DFT results

R-3m Sb(0001) on P-3m1 La2O3(0001)
functional: r2SCAN+rVV10
shortest film–substrate distance: 3.19 Å
interface dipole: 0.35 eV

tetragonal BaSe<sub>3</sub>(101) with a rhombohedral Bi<sub>4</sub>Se<sub>3</sub>(0001) overlayer
functional: r2SCAN+rVV10
shortest film–substrate distance: 3.28 Å
interface dipole: 0.18 eV

cubic perovskite KMgH<sub>3</sub>(110) with an orthorhombic PtSi(101) overlayer
functional: r2SCAN+rVV10
shortest film–substrate distance: 1.64 Å
interface dipole: 1.25 eV

Fm-3m Al(110) on Ia-3 Sc2O3(110)
functional: r2SCAN+rVV10
shortest film–substrate distance: 1.82 Å
interface dipole: 2.27 eV

rhombohedral InGaZnO<sub>4</sub>(11-20) with a tetragonal Zr<sub>5</sub>Te<sub>4</sub>(110) overlayer
functional: r2SCAN+rVV10
shortest film–substrate distance: 1.94 Å
interface dipole: -0.39 eV

tetragonal Ba<sub>2</sub>HfS<sub>4</sub>(110) with an orthorhombic SrSn(111) overlayer
functional: r2SCAN+rVV10
shortest film–substrate distance: 2.52 Å
interface dipole: -0.69 eV

Cmcm HfSi2(001) on F-43m ScPdSb(110)
functional: r2SCAN+rVV10
shortest film–substrate distance: 2.35 Å
interface dipole: 0.50 eV

orthorhombic PbO(100) with a CdI2-type PdTe<sub>2</sub>(0001) overlayer
functional: r2SCAN+rVV10
shortest film–substrate distance: 3.69 Å
interface dipole: 0.61 eV

tetragonal Si<sub>3</sub>Ge(112) [diamond structure (110)] with a tetragonal TiH<sub>2</sub>(112) overlayer
functional: r2SCAN+rVV10
shortest film–substrate distance: 2.39 Å
interface dipole: -1.82 eV

hexagonal ZnS(0001)A [4H polytype] with an α-Al(111) overlayer
functional: r2SCAN+rVV10
shortest film–substrate distance: 2.28 Å
interface dipole: -0.81 eV

TiO<sub>2</sub>(100) [P4<sub>2</sub>/mnm] with a C49 ZrSi<sub>2</sub>(001) overlayer
functional: r2SCAN+rVV10
shortest film–substrate distance: 1.73 Å
interface dipole: -1.09 eV

anti-K2NiF4-type Ca<sub>4</sub>P<sub>2</sub>O(001) with an orthorhombic BaAu<sub>2</sub>P<sub>4</sub>(001) overlayer
functional: r2SCAN+rVV10
shortest film–substrate distance: 2.21 Å

cubic LaN(100) with an α-Co<sub>2</sub>Si(001) overlayer
functional: r2SCAN+rVV10
shortest film–substrate distance: 1.78 Å
interface dipole: 2.38 eV

rhombohedral BiAlO<sub>3</sub>(11-20) with a cubic Laves phase HfMo<sub>2</sub>(110) overlayer
functional: r2SCAN+rVV10
shortest film–substrate distance: 2.00 Å
interface dipole: -0.67 eV

Pm-3m TbHg(100) on Cmc21 Rb2Se3(010)
functional: r2SCAN+rVV10
shortest film–substrate distance: 2.71 Å
interface dipole: 1.95 eV

cubic ZnTe(110) with an orthorhombic V<sub>2</sub>C(110) overlayer
functional: r2SCAN+rVV10
shortest film–substrate distance: 2.50 Å
interface dipole: -0.60 eV